First-principles data

compound; space group; theory; remark; ΔH_mix relative to Ti3InO (Pm-3m) and Sn3InO (Pm-3m) [meV per atom]
Ti5SnIn2O2; I4/mmm; r2SCAN; doubtful: the cell and its end members may not have kept one structure; 10.98